We ran r²SCAN on Na₃BN₂ (C2/m) and found that its density is 2.18 g/cm³, its energy above competing phases is 35 meV/atom and its cohesive energy is 3.78 eV/atom. When Na3BN2 (monoclinic, P21/c) is measured, the density is 2.1 g/cm³.